Computed values

| compound | symmetry | case | functional | remark | ⁹³Nb Fermi contact hyperfine coupling a_iso [MHz] |
|---|---|---|---|---|---|
| monoclinic ZrO2 | P21/c | Nb on Zr's site next to Y on Zr's site, charge -1, spin 1/2, about C1 symmetry, nucleus: Nb with 7 O at 2.01 to 2.28 Å, part of the defect and with the most spin | r2SCAN on HSE06 geometries | transition-metal guests' couplings missed their lab check; much of the isotropic part may be the PAW potential's error; the PAW potential put a test molecule's isotropic part far off; the orbital term is left out, and may be large; in a test radical the isotropic part was over 25% off the all-electron value | -261 |
| monoclinic hafnia | - | Nb_Hf-Si_Hf, charge 0, spin 1/2, about C1 symmetry, nucleus: Nb with 7 O at 2.01 to 2.27 Å, part of the defect and with the most spin | HSE | transition-metal guests' couplings missed their lab check; much of the isotropic part may be the PAW potential's error; the PAW potential put a test molecule's isotropic part far off; the orbital term is left out, and may be large | -257 |
| β-gallium(III) oxide | - | Nb_Ga, charge +1, spin 1/2, on the Ga site with 6 O at a mean 2.00 Å, about Cs symmetry, nucleus: Nb with 6 O at 1.97 to 2.14 Å, part of the defect and with the most spin | HSE | transition-metal guests' couplings missed their lab check; much of the isotropic part may be the PAW potential's error; the PAW potential put a test molecule's isotropic part far off; the orbital term is left out, and may be large | -151 |